Simulation summary

chalcopyrite MgSnSb₂ (T = 300 K) was studied in r2SCAN+rVV10, where its lattice thermal conductivity within one 100 nm grain (a) equals 2.9 W/(m K), its lattice thermal conductivity within one 100 nm grain (b) equals 2.9 W/(m K) and its lattice thermal conductivity within one 100 nm grain (c) equals 2.8 W/(m K).
Within r²SCAN, YNbN₂ (P6₃/mmc, no. 194) (T = 300 K) is found to have a lattice thermal conductivity within one 100 nm grain (a) of 40 W/(m K), a lattice thermal conductivity within one 100 nm grain (b) of 40 W/(m K) and a lattice thermal conductivity within one 100 nm grain (c) of 20 W/(m K).
Within r²SCAN, Sr₃TiGe₂O₉ (P3̄m1, no. 164) (T = 300 K) is found to have a lattice thermal conductivity within one 100 nm grain (a) of 6.7 W/(m K), a lattice thermal conductivity within one 100 nm grain (b) of 6.7 W/(m K) and a lattice thermal conductivity within one 100 nm grain (c) of 6.2 W/(m K).
hexagonal praseodymium sesquioxide (T = 300 K) was studied in r²SCAN, where its lattice thermal conductivity within one 100 nm grain (a) equals 4.0 W/(m K), its lattice thermal conductivity within one 100 nm grain (b) equals 4.0 W/(m K) and its lattice thermal conductivity within one 100 nm grain (c) equals 3.5 W/(m K).
Within r2SCAN+rVV10, MgCd4Te5 (I-4m2) (at 300 K) is found to have a lattice thermal conductivity within one 100 nm grain (a) of 2.0 W/(m K), a lattice thermal conductivity within one 100 nm grain (b) of 2.0 W/(m K) and a lattice thermal conductivity within one 100 nm grain (c) of 1.3 W/(m K).
Within r2SCAN+rVV10, Cs₂AgNbSe₄ (Fddd, no. 70) (T = 300 K) is found to have a lattice thermal conductivity within one 100 nm grain (a) of 0.69 W/(m K), a lattice thermal conductivity within one 100 nm grain (b) of 0.30 W/(m K) and a lattice thermal conductivity within one 100 nm grain (c) of 0.24 W/(m K).
Within r²SCAN, Ba₃Al(BO₃)₃ (R3̄, no. 148) (T = 300 K) is found to have a lattice thermal conductivity within one 100 nm grain (a) of 1.9 W/(m K), a lattice thermal conductivity within one 100 nm grain (b) of 1.9 W/(m K) and a lattice thermal conductivity within one 100 nm grain (c) of 2.8 W/(m K).
Within r2SCAN+rVV10, Ag₂Al₂Te₃Se (C2, no. 5) (T = 300 K) is found to have a lattice thermal conductivity within one 100 nm grain (a) of 0.74 W/(m K), a lattice thermal conductivity within one 100 nm grain (b) of 0.77 W/(m K) and a lattice thermal conductivity within one 100 nm grain (c) of 0.78 W/(m K).
Rb₂NaP (P6₃/mmc, no. 194) (T = 300 K) was studied in r2SCAN+rVV10, where its lattice thermal conductivity within one 100 nm grain (a) equals 0.88 W/(m K), its lattice thermal conductivity within one 100 nm grain (b) equals 0.88 W/(m K) and its lattice thermal conductivity within one 100 nm grain (c) equals 0.86 W/(m K).
CaMnSnO4 (Imma) (at 600 K) was studied in r2SCAN+U, where its lattice thermal conductivity within one 100 nm grain (a) equals 3.6 W/(m K), its lattice thermal conductivity within one 100 nm grain (b) equals 2.5 W/(m K) and its lattice thermal conductivity within one 100 nm grain (c) equals 2.5 W/(m K).
Within r²SCAN, layered antiperovskite Li₇O₂Br₃ (I4/mmm, no. 139) (T = 300 K) is found to have a lattice thermal conductivity within one 100 nm grain (a) of 2.4 W/(m K), a lattice thermal conductivity within one 100 nm grain (b) of 2.4 W/(m K) and a lattice thermal conductivity within one 100 nm grain (c) of 1.1 W/(m K).
TbS2 (P21/c) (at 300 K) was studied in r²SCAN, where its lattice thermal conductivity within one 100 nm grain (a) equals 1.9 W/(m K), its lattice thermal conductivity within one 100 nm grain (b) equals 2.3 W/(m K) and its lattice thermal conductivity within one 100 nm grain (c) equals 2.1 W/(m K).
Within r2SCAN+rVV10, Tl₃AsS₄ (Pnma, no. 62) (T = 300 K) is found to have a lattice thermal conductivity within one 100 nm grain (a) of 0.30 W/(m K), a lattice thermal conductivity within one 100 nm grain (b) of 0.28 W/(m K) and a lattice thermal conductivity within one 100 nm grain (c) of 0.26 W/(m K).
Sr₃BiRhO₆ (R3̄c, no. 167) (T = 300 K) was studied in r²SCAN, where its lattice thermal conductivity within one 100 nm grain (a) equals 2.1 W/(m K), its lattice thermal conductivity within one 100 nm grain (b) equals 2.1 W/(m K) and its lattice thermal conductivity within one 100 nm grain (c) equals 3.2 W/(m K).
Co2AlO4 (Imma) (at 600 K) was studied in r2SCAN+U, where its lattice thermal conductivity within one 100 nm grain (a) equals 12 W/(m K), its lattice thermal conductivity within one 100 nm grain (b) equals 12 W/(m K) and its lattice thermal conductivity within one 100 nm grain (c) equals 10 W/(m K).
Within r2SCAN+U, Cr₂O(PO₄) (C2/c, no. 15) (T = 600 K) is found to have a lattice thermal conductivity within one 100 nm grain (a) of 3.9 W/(m K), a lattice thermal conductivity within one 100 nm grain (b) of 2.3 W/(m K) and a lattice thermal conductivity within one 100 nm grain (c) of 2.6 W/(m K).
Within r²SCAN, reidite-type hafnium orthosilicate (T = 300 K) is found to have a lattice thermal conductivity within one 100 nm grain (a) of 9.2 W/(m K), a lattice thermal conductivity within one 100 nm grain (b) of 9.2 W/(m K) and a lattice thermal conductivity within one 100 nm grain (c) of 6.7 W/(m K).
Within r²SCAN, CaZn₃O₄ (Cm, no. 8) (T = 300 K) is found to have a lattice thermal conductivity within one 100 nm grain (a) of 7.0 W/(m K), a lattice thermal conductivity within one 100 nm grain (b) of 9.3 W/(m K) and a lattice thermal conductivity within one 100 nm grain (c) of 5.5 W/(m K).
Within r2SCAN+U, molybdenum ferrite (Fe₂MoO₄) (C2/m, no. 12) (T = 300 K) is found to have a lattice thermal conductivity within one 100 nm grain (a) of 9.3 W/(m K), a lattice thermal conductivity within one 100 nm grain (b) of 9.4 W/(m K) and a lattice thermal conductivity within one 100 nm grain (c) of 10 W/(m K).
Within r²SCAN, CdPt₃O₆ (Cmmm, no. 65) (T = 300 K) is found to have a lattice thermal conductivity within one 100 nm grain (a) of 15 W/(m K), a lattice thermal conductivity within one 100 nm grain (b) of 14 W/(m K) and a lattice thermal conductivity within one 100 nm grain (c) of 24 W/(m K).
Within r2SCAN+rVV10, RbTaCl₆ (C2/c, no. 15) (T = 300 K) is found to have a lattice thermal conductivity within one 100 nm grain (a) of 0.45 W/(m K), a lattice thermal conductivity within one 100 nm grain (b) of 0.39 W/(m K) and a lattice thermal conductivity within one 100 nm grain (c) of 0.41 W/(m K).
Within r2SCAN+rVV10, SrSb (P6̄2m, no. 189) (T = 300 K) is found to have a lattice thermal conductivity within one 100 nm grain (a) of 1.8 W/(m K), a lattice thermal conductivity within one 100 nm grain (b) of 1.8 W/(m K) and a lattice thermal conductivity within one 100 nm grain (c) of 2.2 W/(m K).
Within r²SCAN, Zn2P2S7 (C2) (at 600 K) is found to have a lattice thermal conductivity within one 100 nm grain (a) of 1.8 W/(m K), a lattice thermal conductivity within one 100 nm grain (b) of 1.2 W/(m K) and a lattice thermal conductivity within one 100 nm grain (c) of 1.5 W/(m K).
SrAl₂Te₄ (P4/nbm, no. 125) (T = 300 K) was studied in r2SCAN+rVV10, where its lattice thermal conductivity within one 100 nm grain (a) equals 1.1 W/(m K), its lattice thermal conductivity within one 100 nm grain (b) equals 1.1 W/(m K) and its lattice thermal conductivity within one 100 nm grain (c) equals 2.3 W/(m K).
GaSiO₃ (P3̄1m, no. 162) (T = 600 K) was studied in r²SCAN, where its lattice thermal conductivity within one 100 nm grain (a) equals 11 W/(m K), its lattice thermal conductivity within one 100 nm grain (b) equals 11 W/(m K) and its lattice thermal conductivity within one 100 nm grain (c) equals 4.5 W/(m K).
Within r²SCAN, YbB₂O₄ (Pbcn, no. 60) (T = 300 K) is found to have a lattice thermal conductivity within one 100 nm grain (a) of 1.5 W/(m K), a lattice thermal conductivity within one 100 nm grain (b) of 7.6 W/(m K) and a lattice thermal conductivity within one 100 nm grain (c) of 1.1 W/(m K).
Within r²SCAN, La₃ZnAlS₇ (P6₃, no. 173) (T = 600 K) is found to have a lattice thermal conductivity within one 100 nm grain (a) of 0.74 W/(m K), a lattice thermal conductivity within one 100 nm grain (b) of 0.74 W/(m K) and a lattice thermal conductivity within one 100 nm grain (c) of 1.0 W/(m K).
NaP4N7 (C2/c) (at 600 K) was studied in r²SCAN, where its lattice thermal conductivity within one 100 nm grain (a) equals 4.2 W/(m K), its lattice thermal conductivity within one 100 nm grain (b) equals 5.6 W/(m K) and its lattice thermal conductivity within one 100 nm grain (c) equals 9.9 W/(m K).
Within r²SCAN, Zn₃GaAlSe₆ (R3, no. 146) (T = 300 K) is found to have a lattice thermal conductivity within one 100 nm grain (a) of 2.6 W/(m K), a lattice thermal conductivity within one 100 nm grain (b) of 2.6 W/(m K) and a lattice thermal conductivity within one 100 nm grain (c) of 3.0 W/(m K).
Within r²SCAN, strontium lutetium oxide (SrLu₂O₄) (Pnma, no. 62) (T = 300 K) is found to have a lattice thermal conductivity within one 100 nm grain (a) of 2.7 W/(m K), a lattice thermal conductivity within one 100 nm grain (b) of 7.3 W/(m K) and a lattice thermal conductivity within one 100 nm grain (c) of 2.5 W/(m K).
CaTa₂O₃(PO₄)₂ (C2/c, no. 15) (T = 300 K) was studied in r²SCAN, where its lattice thermal conductivity within one 100 nm grain (a) equals 2.8 W/(m K), its lattice thermal conductivity within one 100 nm grain (b) equals 1.7 W/(m K) and its lattice thermal conductivity within one 100 nm grain (c) equals 2.5 W/(m K).
ZnAu₂F₈ (P2₁/c, no. 14) (T = 300 K) was studied in r²SCAN, where its lattice thermal conductivity within one 100 nm grain (a) equals 1.5 W/(m K), its lattice thermal conductivity within one 100 nm grain (b) equals 0.61 W/(m K) and its lattice thermal conductivity within one 100 nm grain (c) equals 1.2 W/(m K).